Calculated properties

formula, space group, system, functional, remark, result
WTiC2, P-4m2, on the lattice of WSiC2, GGA-PBEsol, -, ab-plane ρ × λ 8.328 10⁻¹⁶ Ω m²; ρλ along the c-axis 17.09 10⁻¹⁶ Ω m²
B2 YZn, Pm-3m, "(001) biaxial strain, ε = +2%", GGA-PBEsol, doubtful, strain along the (001) plane normal -2.023 %